{"compound": "a-InGaZnO₄ at a low density of 5.53 g/cm³", "system": "Zn atom (bonded to 4 O; 3.65 Å from the defect) at interstitial H (charge -1; as a hydroxyl; nearest metals Zn at 2.4 Å, Zn at 2.6 Å, In at 2.8 Å, Zn at 3.2 Å and In at 3.3 Å)", "method": "r2SCAN", "remark": "such values missed their lab check; a learned potential made the glass; metals trap two of the electrons, and in HSE06 such forms are almost never as stable as charge +1", "quadrupole coupling C_Q of ⁶⁷Zn [MHz]": -15.0, "field-gradient asymmetry η": 0.14}
{"compound": "a-WO₃ with 4.1 OH/nm² (W native oxide model)", "system": "reaction C2H3O2* + H* → AcOH at a full inhibitor layer of acetic acid (bound by AcOH + OH* → C2H3O2* + H2O; 3.4 per nm²), simulation cell cross-section 1.46 nm²", "method": "transition-state theory on rev-vdW-DF2//r2SCAN+rVV10", "remark": "r2SCAN+rVV10 missed its lab check on layers' densities and losses; a higher saddle may lie on the way; one patch of a glass that a learned potential made", "Arrhenius activation energy of the forward reaction (250 °C) [eV]": 0.72, "log10 of the rate constant of the forward reaction in s⁻¹ (250 °C)": 5.6, "log10 of the reverse rate constant in s⁻¹ (250 °C)": 12.7}
{"compound": "cubic Mo", "space_group": "Im-3m, No. 229", "system": "chlorine interstitial defect, p(HCl) = p(H₂) = 1 bar, assuming no compound formation", "method": "PBEsol on rescaled r2SCAN geometries", "remark": "not checked against measurements", "log10 of the solubility in Cl atoms per host atom (100 °C)": -95.8, "log10 of the solubility in Cl atoms per host atom (400 °C)": -55.2, "log10 of the solubility in Cl atoms per host atom (800 °C)": -36.3}
{"compound": "the gas-phase dissociative ionization e⁻ + BBr3(py) → BBr2(py)⁺ + Br + 2 e⁻", "system": "py: pyridine", "method": "B2GP-PLYP-D3(BJ)//ωB97X-D3(BJ)", "remark": "not checked against measurements", "thermochemical threshold energy at 0 K [eV]": 8.99}